DFT results

We ran DFT (r2SCAN) on a Si vacancy near the interface of SiO2 on Si0.75Ge0.25(001) strained to Si (3.3 Å into the Si0.75Ge0.25 from interface 2, at a site bonded to 1 Ge + 3 Si) (remark: one site in one model; one charge is only metastable; a nearby site is lower; a lower state of another sort isn't counted; not converged with the cell's size; the same calculation in HSE06 missed its lab check) and found that its E(+1/0) − E<sub>V</sub>, with E<sub>V</sub> of Si<sub>0.75</sub>Ge<sub>0.25</sub> is -0.31 eV.

We ran DFT (r2SCAN) on a Si vacancy near the interface of HfO2/SiO2 on Si0.75Ge0.25(001) strained to Si (1.7 Å into the Si0.75Ge0.25 from interface 1, the upper (001) face of Si0.75Ge0.25 against SiO2, at a site bonded to 1 Ge + 3 Si) (remark: one site in one model; a metastable level in HSE06; a nearby site is lower; a lower state of another sort isn't counted; includes a wider rearrangement of the stack; the same calculation in HSE06 missed its lab check) and found that its E(0/-1) − E<sub>V</sub>, with E<sub>V</sub> of Si<sub>0.75</sub>Ge<sub>0.25</sub> is 0.14 eV.